DFT results

LDA predicts that RbSi (space group P3m1) (remark: doubtful) has a mean Fermi velocity of 3.540 10⁵ m/s.
PBEsol on HSE06 bands+SOC predicts that HfSnS4 (space group #164) (under biaxial strain of +0.5% in the (0001) plane) has an electron mobility at 300 K (mean over directions) of 53.73 cm²/(V s), an electron mobility at 300 K (in the strained plane, on average) of 63.16 cm²/(V s), an electron mobility at 300 K (normal to the strained plane) of 34.88 cm²/(V s), a hole mobility at 300 K (mean over directions) of 15.03 cm²/(V s) and a hole mobility at 300 K (in the strained plane, on average) of 8.001 cm²/(V s).
MACE-MPA-0 (machine-learned potential) gives InBNP (space group #26) a lowest optical phonon at the zone centre (negative if imaginary) of 59.90 cm⁻¹.
HSE06 gives BaSr3SiGe3 (space group Pmm2) a calculated band gap of 0.00 eV.